Calculated properties

Sr2CoMoO6 [C2/m] / r2SCAN+U / separation of the two highest valence bands in the VBM spin channel: 0.05 eV
intermetallic HfGa2Al6 [C2/m, No. 12] / r2SCAN meta-GGA / interband part of Im ε(ω) at a photon energy of 0.5 eV: 109 / interband part of Im ε(ω) at a photon energy of 0.75 eV: 83 / interband part of Im ε(ω) at a photon energy of 1 eV: 73 / interband part of Im ε(ω) at a photon energy of 1.25 eV: 63 / interband part of Im ε(ω) at a photon energy of 1.5 eV: 56 / interband part of Im ε(ω) at a photon energy of 2 eV: 48
intermetallic La3Mg3Pt2Au [P-62m, No. 189] / r2SCAN meta-GGA / Mg–Au nearest-neighbor distance: 2.79 Å / Mg–Pt nearest-neighbor distance: 3.01 Å / La–Pt nearest-neighbor distance: 3.12 Å
AlCl5 (aluminum chloride) [Cm, No. 8] / r2SCAN+rVV10 / mean atomic volume: 27.2 Å^3/atom